Calculated properties

With hybrid DFT (HSE06), we obtain for a neutral Ba vacancy defect in BaRh2P2 (space group I4/mmm, No. 139) (25-atom simulation cell) an electronic density of states near the Fermi level (within about 0.4 eV) of 0.447 states/eV per atom.